{"formula": "YInAlN3 (yttrium indium aluminum nitride)", "sg": "Imm2", "xc": "PBEsol", "length of lattice vector a [Å]": 3.187, "b lattice parameter [Å]": 4.668, "unit cell dimension c [Å]": 9.554, "ρ_calc [g/cm³]": 6.374, "mean NN distance [Å]": 2.174}
{"formula": "W-Mo compound WMo2", "sg": "Fmmm", "case": "-2% uniaxial strain along [010]", "xc": "PBE", "length of lattice vector a [Å]": 3.190, "b lattice parameter [Å]": 4.397, "unit cell dimension c [Å]": 13.54, "ρ_calc [g/cm³]": 13.14, "mean NN distance [Å]": 2.716, "shortest W–neighbor distance in the first coordination shell [Å]": 2.716}
{"formula": "Zr2Ti2Ge3Si5", "sg": "C2", "xc": "r²SCAN", "length of lattice vector a [Å]": 8.857, "b lattice parameter [Å]": 8.629, "unit cell dimension c [Å]": 5.021, "ρ_calc [g/cm³]": 5.509, "mean NN distance [Å]": 2.619, "β (conventional cell) [°]": 90.06}
{"formula": "ScInN2", "sg": "R-3m", "xc": "PBEsol", "length of lattice vector a [Å]": 3.252, "unit cell dimension c [Å]": 15.57, "ρ_calc [g/cm³]": 6.561, "mean NN distance [Å]": 2.264}